## KHSeO<sub>3</sub> (No. 2), (001) face, 11.7 Å thick film
LDA results
E<sub>surf</sub>: 0.2 J/m²